DFT results

Task: estimate the optB88-vdW//r2SCAN+rVV10 result for the reaction GeH4 → GeH3* + H* (with the H going to the surface's N or O, opening one of the surface's Si-N bonds) on amorphous Si2N2O with surface coverages of 1.7 nm⁻² for NH2, 3.4 nm⁻² for OH and 3.4 nm⁻² for NH (1.18 nm² supercell) (remark: not checked against measurements; its edge-sharing tetrahedra may be unusually reactive; one patch of a glass that a learned potential made; the slab has a lower form).
Answer: reaction energy with the products still adsorbed, referenced to the separated reactants -0.23 eV

Q: What does RPBE//r2SCAN+rVV10 give for the etch step *In + *PH2 + HF(g) → *In-F + PH3(g) (HF turning PH2 into PH3; once the site has reacted with 1 HF) on InP(100)-(2×2), ending in P dimers with one H each (1.39 nm² surface cell) (remark: not checked against measurements; other bonds change too)?
A: The most favorable ΔEr among the sites examined, with reactants and products both at infinite separation is 1.02 eV.

Q: What does ωB97M-V//r2SCAN+rVV10 give for the reaction O-H* + Hf(NMe2)4 → O-Hf(NMe2)3* + HNMe2 (Hf(NMe2)4 = tetrakis(dimethylamido)hafnium) at a full inhibitor layer of acetic acid (bound by AcOH + OH* → C2H3O2* + H2O; 3.4 per nm²), less one molecule per cell, on amorphous SiO2 with 4.1 OH/nm² (1.45 nm² supercell) (remark: not checked against measurements; one patch of a glass that a learned potential made; the slab has a lower form)?
A: The reaction energy with the products still adsorbed, referenced to the separated reactants is -2.57 eV and the reaction energy between isolated reactants and isolated products is -1.48 eV.

Task: estimate the RPBE//rev-vdW-DF2 result for the reaction Mo(EtCp)* + O* → Mo(cyclo[C(CH2CH2)CHCHCHCH])* + OH* on Mo(110) (remark: this method puts whole depositions too far uphill).
Answer: reaction energy at infinite separation of the adsorbed species 0.98 eV

Q: What does RPBE//rev-vdW-DF2 give for the reaction Zn(C2H5)* + RuF5* → Zn(C2H5)F* + RuF4* on Ru(0001) (remark: this method puts whole depositions too far uphill)?
A: The reaction energy at infinite separation of the adsorbed species is -0.04 eV.

Task: estimate the rev-vdW-DF2 result for the reaction Ir(cod)* + O* → Ir(cyclo[CCH2CH2CHCHCH2CH2CH])* + OH* on Ir(211) (cod: 1,5-cyclooctadiene) (remark: this method puts whole depositions too far uphill).
Answer: reaction energy at infinite separation of the adsorbed species -0.34 eV

Q: What does RPBE//rev-vdW-DF2 give for the reaction TiCpCl3* + SiH3* → TiCpCl2* + SiH3Cl* on Si-terminated TiSi(210) (axes b < c < a) (remark: this method puts whole depositions too far uphill)?
A: The reaction energy at infinite separation of the adsorbed species is -0.24 eV.

Q: What does RPBE//rev-vdW-DF2 give for the elementary step CF* -> C* + F* on the Rh(111) surface (remark: not checked against measurements)?
A: The reaction energy at infinite separation of the adsorbed species is 0.61 eV.

Task: estimate the RPBE//rev-vdW-DF2 result for the reaction CH3NH2* → CH3* + NH2* on Co/Si-terminated CoSi2(110) (remark: not checked against measurements).
Answer: reaction energy at infinite separation of the adsorbed species -0.53 eV

Q: What does rev-vdW-DF2//r2SCAN+rVV10 give for the etch step *AgBr + *Br → AgBr2(g) (the Ag is an adatom, and takes Br from the terrace) on Ag(111) with 0.9 Br per nm² on its terrace (1.15 nm² cell) (remark: not checked against measurements)?
A: The surface reaction energy before product desorption is 0.00 eV and the reaction energy to the adsorbed product in its lowest form found is -0.13 eV.

Q: What does ωB97M-V//r2SCAN+rVV10 give for the reaction O-H* + HfCl4 → O-HfCl3* + HCl on amorphous HfO2 with 6.7 OH/nm² (1.19 nm² supercell) (remark: not checked against measurements; one patch of a glass that a learned potential made)?
A: The reaction energy with the products still adsorbed, referenced to the separated reactants is -1.85 eV, the reaction energy between isolated reactants and isolated products is -1.57 eV and the desorption energy E_des of the gas-phase product is 0.28 eV.

Q: What does optB88-vdW//rev-vdW-DF2 give for the reaction Si3H8* + Cl* → SiH3SiH2SiH2* + HCl* on Si-terminated C54-TiSi2(111) precovered with 10.3 Cl per nm² (surface cell area 1.36 nm²) (remark: not checked against measurements; the surface itself rearranges; the layer rearranges into a lower form than its reference; an adsorbed state may be short-lived; it may split as it lands; the layer has a lower arrangement that the search missed; may include a further rebuilding of the surface)?
A: The reaction energy at infinite separation of the adsorbed species is 0.98 eV.